DFT results

SrLi2GeO4 (space group I-42m) | r2SCAN | heat of formation: -2.43 eV atom⁻¹
YCsSe2 (space group P6_3/mmc) | r2SCAN | heat of formation: -2.03 eV atom⁻¹
KVBr2F2 (space group P4/mmm) | r2SCAN+U+rVV10 | net spin moment: 0.00 μ_B/atom
Ni4Hf3Sb4 (space group P-43m) | r2SCAN | mass density: 9.55 g/cm3 | E_compound − E_competing phases: 25 meV atom⁻¹ | cohesive energy of the solid: 5.00 eV atom⁻¹